Within r2SCAN with spin–orbit coupling, RbFeMo2O8 (rubidium iron molybdate) (P-3m1) is found to have an orbital moments (spins along a, Fe) of 0.010 μB and an orbital moments (spins along [0.50 1 0.08], Fe) of 0.010 μB.